When In<sub>3</sub>B<sub>2</sub>As<sub>5</sub> (I-4m2) is calculated with DFT (PBEsol), the average volume per atom is 22 Å^3/atom.

We ran HSE06+D3(BJ) on AsNS<sub>2</sub>F<sub>6</sub> (C2/m) (pressure: 1.5 GPa) and found that its wavenumber of the lowest-lying optical phonon at the Brillouin zone centre (negative if imaginary) is 63.62 1/cm.